Simulation summary

Within RPBE//rev-vdW-DF2, Al(CH3)(ads) → Al(ads) + CH3(ads) on Ru(0001) is found to have an activation barrier from the adsorbed reactant of 1.21 eV.
Within r²SCAN+rVV10//rev-vdW-DF2, Mo(CH2CHCHCH2)(CH2CHCCH2)* → Mo(CH2CHCHCH2)* + CH2CHCCH2* on Mo(110) (remark: the same calculation in rev-vdW-DF2 missed its lab check; the barrier may be far too high, as the path may not begin at the reactant's lowest pose) is found to have an activation barrier from the adsorbed reactant of 1.32 eV.